Computed values

| crystal | space group | case | theory | remark | net magnetization [Bohr magnetons per atom] | experiment |
|---|---|---|---|---|---|---|
| F6 Re1 Sr1 | R-3m | - | r2SCAN | - | 0.38 | - |
| PrRhSi | P4/nmm | - | PBEsol+U | doubtful: the run may have ended in a false, metastable or unconverged electronic or spin state | 0.86 | - |
| double perovskite Pb2FeMoO6 | - | - | mBEEF | - | 0.40 | - |
| Cr2 Ni1 O6 Sc1 | R3 | - | PBEsol | not the ground state | 0.70 | - |
| Co2 Mg1 Ta1 | Fm-3m | - | PBEsol | - | 0.23 | - |
| L12 PtNi3 | - | spins ferromagnetic | r2SCAN | - | 0.70 | PtNi3 (Cu3Au type, Pm-3m): saturation moment per atom = 0.415 μB (0 K, ordered state) |
| SrMnP | P4/nmm | - | r2SCAN | - | 0.67 | - |
| Ba1 Mn1 O8 Sb2 | C2/m | spins 120° spiral | PBEsol | - | 0.00 | - |